First-principles data

Within GGA-PBE, cubic perovskite YAlO3 (remark: without LO-TO splitting) is found to have a highest-frequency Γ mode without LO–TO splitting of 757 cm-1.

Within rSCAN, an isolated sheet of As2Se3 is found to have an electron affinity of 4.6 eV.